DFT results

ligand redistribution AlH(CH3)2(g) + SiH2Cl2(g) → AlH2(CH3)(g) + SiHCl2CH3(g) by PW6B95-D3(BJ)//ωB97X-D3(BJ) (remark: not checked against measurements) → ΔH‡ (298 K, singlet path, vs. separated reactants) 55.6 kJ/mol
adsorbed HF on the clean (001) face of tetragonal W2N (isostructural with β-Mo2N), undissociated, 0.68 molecules/nm² by r2SCAN+rVV10 (remark: this method missed its lab check; the surface is metastable, as it has a lower form; at best metastable, as a reacted form is lower in r2SCAN+rVV10) → adsorption energy, negative when adsorption is favourable -0.62 eV
AlN(0001) with NH3 adsorbed on a quarter of the first-layer Al atoms and NH2 on all the others, surface N atom (bonded to 2 H, and to Si of the adsorbate; donating an H bond to N; 2.8 Å above the adsorbate-free surface's top heavy atom) beside reacted Si2Cl6 (split into Cl5H2NSi2 (with NH2 from the slab, with no bond to the surface) and Cl (on Al)), θ = 1.00 nm⁻² by r2SCAN+rVV10 (remark: the slab has an unscreened polarization field; other products may be lower) → shortest N–H bond length 1.01 Å, longest N–H bond length 1.02 Å, distance from surface N to the bonded Si atom of the adsorbate 1.68 Å, r(H···N) as hydrogen-bond donor 2.01 Å
a single Mo adatom on one layer of pseudomorphic Ti on Ta(110) by RPBE (remark: the same calculation in r2SCAN+rVV10 missed its lab check on metal adatoms; the added element's arrangement is assumed) → adsorption energy relative to the free atom (negative = bound) -3.985 eV
a-InGaZnO4 at a low density of 4.75 g/cm³, Zn atom (bonded to 4 O; 3.97 Å from the defect) at an O vacancy (charge +2; the missing O was bonded to 1 In and 2 Ga; nearest metals In at 2.5 Å, Ga at 2.6 Å, Ga at 2.8 Å, Zn at 3.3 Å and Zn at 3.3 Å) by LAK on r2SCAN geometries (remark: such values missed their lab check; a learned potential made the glass) → ⁶⁷Zn C_Q 26.0 MHz
pristine tungsten (110) substrate, C atom (in C6H5S; bonded to H and 2 C, and to 2 W of the surface) of reacted PhSH (split into C6H5S (on W) and H (on W)), θ = 0.88 nm⁻² by PBEsol ΔSCF on r2SCAN+rVV10 geometries (remark: its lab check passed, but had no case like this; other products may be lower) → C 1s binding energy (referenced to the Fermi level, calibrated to one measured line) 284.76 eV
beta-Si3N4 (P63/m), C on Si's site next to Ge on Si's site, charge -1, C1 symmetry, local vibrational mode: the only one found about its light atoms, mostly of atoms other than the defect's C, in a phonon gap by RPBE at r2SCAN's lattice (remark: its lab check passed, but had no case like this; the defect has a further local mode, which wasn't calculated) → vibrational frequency in the harmonic approximation 806 cm⁻¹
the reaction CH3CH2CH2CH2* → CH3CH2CH2CH* + H* on Pt(111) by harmonic transition-state theory on RPBE//rev-vdW-DF2 → log10 k_f(200 °C) in s⁻¹ 5.7, log10 k_f(300 °C) in s⁻¹ 7.0, log10 k_f(400 °C) in s⁻¹ 7.9, log10 of the reverse reaction rate per site in s⁻¹ at unit coverages and 300 °C 6.5
amorphous In-Ga-Zn-O (In:Ga:Zn = 3:1:2), Ga atom (neighbours O at 1.87, 1.89, 1.91, 1.97 and 2.07 Å; nearest metal Ga at 2.95 Å), defect-free, melt-quenched sample 4 by r²SCAN (remark: not checked against measurements; a learned potential made the glass) → initial-state Ga 1s core-level shift (CLS) from the mean Ga binding energy in the defect-free film -0.33 eV
Cl at the Σ9 (114)[1-10] symmetric tilt grain boundary in fcc Cu, substituting for Cu on the boundary plane, one solute atom per 1.08 nm² by r²SCAN (remark: this method missed its lab check) → solute segregation energy, referenced to a substitutional site in bulk Cu (negative values favour segregation) -0.31 eV
cyclo[C(C)CHCHCHCH]* + O* → cyclo[C(C)CCHCHCH]* + OH* on Ir(211) by r2SCAN+rVV10//rev-vdW-DF2 (remark: not checked against measurements) → ΔE_r (each adsorbed species calculated separately) 0.08 eV
PH3 on amorphous SiO2 bearing 2.1 nm⁻² –OSi(CH3)3 and 2.1 nm⁻² OH, undissociated, 0.69 molecules/nm² by r2SCAN+rVV10 (remark: one small patch, and a learned potential made the glass; the surface is metastable, as it has a lower form) → surface distortion energy 0.01 eV, adsorbate preparation energy 0.00 eV, ΔE_int of the deformed adsorbate and slab -0.28 eV, adsorption energy contribution from nonlocal vdW correlation -0.18 eV, change in zero-point vibrational energy on adsorption 0.04 eV, highest-frequency harmonic mode of the adsorbate 2423 cm⁻¹
gas-phase dissociative ionization e⁻ + BCl3(NHMe2) → BCl3 + HNMe2⁺ + 2 e⁻ by B2GP-PLYP-D3(BJ)//ωB97X-D3(BJ) (remark: not checked against measurements) → thermochemical threshold E_th(0 K) 9.54 eV
gas-phase dissociation Al(MeCp)Me2⁺ → AlMe2⁺ + MeCp by ωB97M-V//ωB97X-D3(BJ) (remark: not checked against measurements) → energy change on dissociation at 0 K 1.83 eV
wurtzite AlN doped with Si (6.25% of cation sites), charge-compensated by cation vacancies (2.08% of cation sites), (0001) growth plane, +1% biaxial strain, one quasi-random Al44Si3N48 simulation cell, free of domain walls by LDA (remark: not checked against measurements) → piezoelectric coefficient e33 1.86 C/m2, piezoelectric coefficient e31 -0.59 C/m2, piezoelectric coefficient e15 -0.30 C/m2, e31,f -1.20 C/m2
Si(100)-(2×1), with one H on each dimer atom, reaction [C4H9O3P]H* + HfCl4 → [C4H9O3P]HfCl3* + HCl at a full inhibitor layer of butylphosphonic acid (bound by BuPO3H2 + H* → PC4H10O3* + H2; 5.1 per nm²), 1.18 nm² cell, gas at 10 Pa by transition-state theory on HSE06-D3(BJ)//r2SCAN+rVV10 (remark: not checked against measurements; from a constrained structure, not a true saddle; the products lie above the transition state; with estimated vibrations) → activation energy for reaction out of the adsorbed state from the Arrhenius equation at 250 °C 2.02 eV, log10 of the rate constant from the adsorbed state in s⁻¹ at 250 °C -7.2, log10 of the reaction probability at 250 °C -20.5